Calculated properties

crystal & space group & system & method & remark & result & experimental value \\
\hline
TaCuZn2 (110) & P4mm, #99 & t_film = 5.9 Å & HSE06 & - & work function Φ 4.27 eV & - \\
Ba2GaSn6 & Fm-3m & Al substituting for Ga, 1 in 4 & HSE12 & - & density of states N(E) averaged over approximately E_F ± 0.4 eV 0.419 states/eV per atom & - \\
Rb2PdSe2 & Immm & neutral Se interstitial, 35-atom cell & HSE06 & - & calculated widest band gap in the vicinity of the Fermi level 1.933 eV; calculated HOMO-LUMO energy gap ΔE_HL 1.933 eV & - \\
double perovskite Ca2AlTaO6 & - & substitutional fluorine on the oxygen site (site 1 of 3), 1 in every 24 substituted & PBEsol & doubtful: the moment doesn't fit the electron count, so bands are partly filled on this k-mesh & net μ_spin per cell 0.834 μ_B; largest atomic spin magnetic moment 0.143 μ_B & - \\
MoMnCo6 & Amm2 & - & PBEsol & doubtful & spin polarisation near the Fermi level -25.04 %; largest atomic spin magnetic moment 2.100 μ_B & - \\
Hf3S4Te2 & P-3m1, #164 & neutral tellurium antisite on the hafnium site (3-fold site), 36 atoms per supercell, pure elements as reference & N12 & doubtful: it includes the strain energy of another functional's geometry & defect formation energy 3.91 eV & - \\
Hf2WAl3 & R-3m, #166 & - & HISS & - & calculated band gap E_g 0.00 eV & - \\
α-GaF3 & - & - & HSE06 & - & calculated widest band gap in the vicinity of the Fermi level 7.740 eV; calculated HOMO-LUMO energy gap ΔE_HL 7.740 eV & band gap 9.6 eV (rhombohedral) \\
Hf2ZrSn2S10 & Cm, #8 & - & r²SCAN+rVV10 & - & V/N 23.0 A^3/atom & - \\
GaAl4P4As & Cm, #8 & neutral interstitial gallium, 30 atoms per supercell, pure elements as reference & r2SCAN & - & defect formation energy 3.87 eV & - \\
TiTaW6 & P4/mmm, #123 & - & OFR2 & - & density of states N(E) averaged over approximately E_F ± 0.4 eV 0.611 states/eV per atom & - \\
MgHgS2 (010) & Pna21, #33 & t_film = 8.1 Å & TM & - & CBM depth below vacuum 4.03 eV & - \\
Ti2TaBi (110) & P4/mmm, #123 & t_film = 12.3 Å & SCAN+rVV10 & - & work function Φ 4.31 eV & - \\
LaSbO4 (001) & C2/c, #15 & t_film = 10.2 Å & PBEsol & - & ionisation energy 5.68 eV & - \\
NbCo6Al5 & Cmmm & (010) surface, 18.3 Å film & r2SCAN & doubtful & work function Φ 4.71 eV & - \\
BaAlSnH (11-20) & P3m1, #156 & t_film = 6.9 Å & HSE06 & - & calculated E_g (direct) 0.842 eV & - \\
In5GaN4Sb2 & Cm, #8 & substitutional arsenic on the nitrogen site (site 3 of 4), dopant: As, 12.5% & HSE06 & - & density of states N(E) averaged over approximately E_F ± 0.4 eV 0.082 states/eV per atom & - \\
MgZn3Cd6S2Te8 & P1, #1 & - & PET-MAD-S 1.6 (machine-learned potential) & - & heat of formation -0.68 eV atom⁻¹ & - \\
CaCuAl & - & (100) film, about 14 Å thick (on the ordered crystal's own axes) & r2SCAN & - & work function Φ 3.93 eV & - \\
HgAsP (11-20) & R3m, #160 & t_film = 8.7 Å & PBEsol & - & CBM depth below vacuum 4.47 eV & - \\
Sr2PdAg & - & (110) film, around 13 Å in thickness & TM & - & work function Φ 2.59 eV & - \\
RbLiGeF6 & P312, #149 & - & PBEsol+D3 & doubtful & directionally averaged hole effective mass (harmonic mean) 8.164 mₑ & - \\
CaMgTaN3 & P21/m, #11 & - & PBEsol & - & heat of formation -1.27 eV atom⁻¹ & - \\
Mg2Pb2SnS5 (11-20) & R-3m, #166 & t_film = 3.9 Å & HSE06 & - & CBM depth below vacuum 2.78 eV & - \\
YHBrI & - & neutral bromine vacancy in a sheet, supercell of 36 atoms & vdW-DF2 & - & calculated widest band gap in the vicinity of the Fermi level 1.960 eV; calculated HOMO-LUMO energy gap ΔE_HL 0.584 eV & - \\
Cr2AlC (11-20) & R-3m, #166 & t_film = 5.6 Å & r2SCAN & - & surface formation energy 2.10 J/m^2 & - \\
SiO2 & P1, #1 & substitutional hydrogen on the oxygen site (site 3 of 8), 1 in every 32 substituted & MACE-MPA-0 (machine-learned potential) & - & substitutional energy 5.42 eV & - \\
PdPt9Al6 & Pm, #6 & distant pair & HSE06 & - & density of states N(E) averaged over approximately E_F ± 0.4 eV 0.230 states/eV per atom & - \\
LaPtPdIn & P-6m2, #187 & substitutional silver on the platinum site, 1 in every 8 substituted & HSE06 & - & substitutional energy 1.36 eV & - \\
Be12Nb & I4/mmm & neutral Nb-on-Be antisite (12-fold site), 52-atom cell, Nb-rich & vdW-DF3-opt2 & doubtful: it includes the strain energy of another functional's geometry & defect formation energy 3.72 eV & - \\
IrPt2CuAl8 & C222 & neutral Pt vacancy (next to 8 Al and 2 Ir), 36-atom cell, from the pure elements & r²SCAN+SOC & doubtful: it includes the strain energy of another functional's geometry & defect formation energy 1.96 eV & - \\
MoO2 & - & (111) film, about 8 Å thick & HSEsol & - & net magnetization 0.67 μ_B/atom & - \\